Computed values

According to GGA-PBEsol, the ruthenium iridium beryllium silicide Ru2Ir2BeSi2 in Pnma, no. 62 has a formation energy from the elements of -0.57 eV/atom.
According to rev-vdW-DF2, the potassium strontium lanthanum telluride KSrLaTe7 in Cmcm, no. 63 has a formation energy from the elements of -0.91 eV/atom.